{"formula": "monoclinic K2TaNbO6", "sg": "Cm", "xc": "BEEF-vdW", "calculated minimum vertical band gap [eV]": 2.767}
{"formula": "cadmium tin phosphide chalcopyrite", "case": "+1.5% equibiaxial strain in (001)", "xc": "HSEsol", "calculated minimum vertical band gap [eV]": 0.963, "measured": "unstrained CdSnP2 (I-42d): band gap = 1.2 eV"}
{"formula": "tetragonal CsAgCdTe2", "sg": "I-4m2", "xc": "GW (G₀W₀@r²SCAN)", "calculated minimum vertical band gap [eV]": 2.021, "median of the energy distribution of optical transitions [eV]": 5.435}
{"formula": "trigonal tin carbide", "sg": "P3m1", "xc": "HSE06@PBE", "calculated minimum vertical band gap [eV]": 1.624}
{"formula": "Ag2SiO3", "sg": "P212121", "case": "-1.6% uniaxial strain along [010]", "xc": "hybrid DFT (HSE06)", "calculated minimum vertical band gap [eV]": 1.978}
{"formula": "monoclinic Ag4Zn2TiGeS8", "sg": "C2", "xc": "hybrid DFT (HSE06)", "calculated minimum vertical band gap [eV]": 2.592}
{"formula": "AuNCO", "sg": "Pm", "case": "on the lattice of AgNCO", "xc": "hybrid DFT (HSE06)", "calculated minimum vertical band gap [eV]": 1.322, "median of the energy distribution of optical transitions [eV]": 4.124}
{"formula": "rhombohedral YSc2In2N5", "sg": "R3m", "xc": "WC", "calculated minimum vertical band gap [eV]": 1.627}
{"formula": "rhombohedral cesium hexafluorobromate", "sg": "R-3m", "case": "using the CsClF6 cell parameters", "xc": "DFT-LDA", "calculated minimum vertical band gap [eV]": 3.856}
{"formula": "trigonal MoW3S7Te", "sg": "P3m1", "xc": "HSE06+D3(BJ)", "calculated minimum vertical band gap [eV]": 1.307}
{"formula": "LaClAt2", "sg": "R3m", "case": "+3% biaxial strain in the (0001) plane", "xc": "TASK", "calculated minimum vertical band gap [eV]": 2.540}
{"formula": "tetragonal Ba3Hf2S7", "sg": "I4/mmm", "xc": "r²SCANh", "calculated minimum vertical band gap [eV]": 1.889}
{"formula": "orthorhombic Ti2N2BrI", "sg": "Pmm2", "case": "using the Hf2N2BrI cell parameters", "xc": "B1WC", "calculated minimum vertical band gap [eV]": 0.815}
{"formula": "tetragonal AuAlSnSe4", "sg": "I-4", "xc": "WC", "calculated minimum vertical band gap [eV]": 0.676}
{"formula": "orthorhombic La2SeO5", "sg": "Aem2", "xc": "r²SCANh", "calculated minimum vertical band gap [eV]": 4.690}
{"formula": "trigonal La2STeH2", "sg": "P-3m1", "case": "+1% [1-100] uniaxial strain", "xc": "evGW0@r²SCAN", "calculated minimum vertical band gap [eV]": 3.193}